Calculated properties

Cs₂Se₃Ti (space group Cmcm, orthorhombic) / MACE-MPA-0+D3(BJ) (machine-learned potential) (remark: without LO-TO splitting) / top optical phonon 342 cm⁻¹